Calculated properties

Crystal & Case & Theory & Remark & Isotropic hyperfine parameter a(⁶⁹Ga) [MHz] & Axial hyperfine coupling constant b of ⁶⁹Ga (with A∥ = a + 2b) [MHz] \\
\hline
hexagonal GaN & platinum at an interstitial site, charge +1, spin 1/2, about C1 symmetry, nucleus: Ga with 4 N at 1.90 to 1.95 Å, 3.6 Å from the atom with the most spin & DD-PBE0 on HSE06 geometries & the isotropic part lacks core polarization & -26.9 & 1.60 \\